Computed values

[HSE06+D3] HgB2Se2 (space group R-3m, no. 166): calculated direct band gap = 0.97 eV, volumetric mass density = 7.03 g/cc, energy above the convex hull of competing phases = 77 meV atom⁻¹
[HSE] Ca2ScIn2GaO8 (space group P21/m): formation enthalpy = -2.46 eV atom⁻¹
[r²SCAN+rVV10] BeMoN2 (space group P63mc): formation enthalpy = -0.97 eV atom⁻¹
[G₀W₀@r²SCAN, with spin-orbit coupling where it matters, at 300 K] RbNbS2 (space group P-6m2, no. 187), start: r²SCAN, carriers: holes: G0W0 hole density-of-states effective mass = 0.64 m_0
[r²SCAN+rVV10] Cs2Cu2TiSe4 (space group P4_2/mcm, no. 132): formation enthalpy = -1.15 eV atom⁻¹
[r²SCAN] PKU-5 (Al4B6O15), temperature: 300: lattice thermal conductivity along the most conductive direction at 300 K (BTE, r2SCAN) = 23.01 W/mK, average lattice thermal conductivity κ_L at 300 K without isotope scattering (Boltzmann transport equation, r2SCAN) = 14.96 W/mK, r2SCAN BTE 4ph share of heat-carrying phonon scattering at T = 300 K = 5.1 %, MFP below which phonons contribute 50% of κ_lat at 300 K (r²SCAN, BTE) = 83.9 nm, κ_lat along the a axis at 300 K from the phonon Boltzmann equation in r2SCAN = 10.84 W/mK, lattice thermal conductivity along the b axis at 300 K (BTE, r2SCAN) = 10.84 W/mK
[a learned potential, Reuss's bound at 300 K, on a structure that the potential relaxed and DFT didn't] LiTi2N3 (space group Immm, no. 71): MLFF Reuss bound on the bulk modulus at T = 300 K = 207.9 GPa
[r²SCAN+rVV10] ZrFeRuSn (space group F-43m): bulk modulus B_0 = 169 GPa
[Boltzmann equation in the hybrid HSE06] LiVRuSi (space group F-43m, no. 216), temperature: 300: κ_l,avg (HSE06, T = 300 K) = 35.4 W/mK, lattice thermal conductivity along the least conductive direction at 300 K (BTE, HSE06) = 35.38 W/mK, κ_ph anisotropy ratio (max/min, 300 K, HSE06-BTE) = 1.00, mode-averaged relative phonon linewidth ⟨Γ/ω⟩ (HSE06 + BTE, 300 K) = 0.30 %, coherence fraction κ_C/κ_L at 300 K (HSE06, BTE) = 1.03 %
[r²SCAN] YTaB4 (space group Pbam), (041) surface: surface energy σ = 2.32 J/m²
[r²SCAN] LaTiCrB6 (space group Imm2, no. 44): largest atom-resolved magnetic moment = 1.24 Bohr magnetons, saturation magnetization = 0.00 T, absolute DOS spin polarization at E_F = 0.00 %, ferromagnetic stabilization energy relative to the lowest competing magnetic order = -17 meV per magnetic atom
[r²SCAN] VCr3Si (space group R3m, no. 160), temperature: 300: r2SCAN BTE 4ph share of heat-carrying phonon scattering at T = 300 K = 5.0 %, MFP below which phonons contribute 50% of κ_lat at 300 K (r²SCAN, BTE) = 73.5 nm